Simulation summary

formula & symmetry & system & functional & remark & result \\
\hline
TaW & #65 & - & PBEsol & - & average DOS within approximately ±0.2 eV of the Fermi level 0.709 states/eV per atom; mean Fermi speed 6.643 10⁵ m/s \\
ordered Ge₁.₅Si₁.₅N₄ & #6 & (100) plane strained biaxially by -1.5% & PBEsol & - & effective mass of electrons 0.39 m_e \\
VReS₂Te₂ & #187 & in the MoReS₂Te₂ lattice & vdW-DF-C09 & - & average DOS within approximately ±0.2 eV of the Fermi level 0.687 states/eV per atom; spin polarization near the Fermi level -10.95 %; highest spin moment of any atom 0.698 Bohr magnetons \\
MgZn₂O₃ & #186 & uniaxial [11̄00] strain of +2.4% & rigid-ion Morse (force field) & - & total energy per atom referenced to zero strain 1.971 meV/atom; uniaxial normal stress (compression negative) 2.291 GPa \\
CdZnSe2 & R3m & +1% biaxial strain in the (0001) plane & LDA & - & lowest q = 0 optical phonon frequency ν_opt (minus sign if imaginary) 41.71 cm⁻¹ \\
BaCaYTaO₆ & #216 & - & PBE & doubtful & hole conductivity effective mass (directional harmonic mean) 1.387 m_e \\
CsCl-type ThBi & - & in the ThSb lattice & PBEsol & without LO-TO splitting & highest-frequency Γ mode without LO–TO splitting 119 cm⁻¹ \\
MgCdHF₃ & #63 & - & PET-OMat-S (machine-learned potential) & - & atomic volume 13.1 Å3/atom \\
Ge2HfN4 & Pm & - & PBEsol & doubtful & unit-cell parameter a 8.104 Å \\
ordered Mo₀.₂₅W₀.₇₅S₀.₅Se₁.₅ & - & 2D sheet, biaxially strained in plane by +2% & PBEsol & - & effective mass of electrons 0.35 m_e \\
CdHgAsI & #160 & (112̄0) plane strained biaxially by +0.75% & PBE+D3(BJ) & - & calculated band gap Eg 0.00 eV \\
Mg₂HgSeTe₂ & #119 & (001) plane strained biaxially by +1.2% & HSE06@PBE & - & calculated direct band gap 1.585 eV \\